Simulation summary

| Formula | Space group | Theory | Remark | Γ-point LO phonon wavenumber [cm^-1] | expt. |
|---|---|---|---|---|---|
| wurtzite CdSe | P6_3mc | GGA-PBEsol | the highest of several in any direction | 199 | zone-centre LO phonon 209 cm⁻¹ (wurtzite, E1) |
| CrBr3 | R-3 | GGA-PBE | the highest of several in any direction | 295 | - |
| NaCl-type LaS | - | optB86b-vdW | the same as its TO mode, since it is a metal in this method | 265 | - |
| perovskite CoRbF3 | - | r²SCAN+D4 | the highest of several; with PBEsol+U's ε∞ | 471 | - |
| monoclinic TiS3 | P2_1/m | r²SCAN0 | the highest of several in any direction | 609 | - |
| α-Cr2O3 | - | revPBE | the highest of several in any direction | 629 | - |
| geikielite (TiMgO3) | R-3 | r²SCAN0 | the highest of several in any direction | 854 | - |
| chalcopyrite FeCuS2 | - | r²SCAN+D4 | the highest of several in any direction; with PBEsol+U's ε∞ | 390 | - |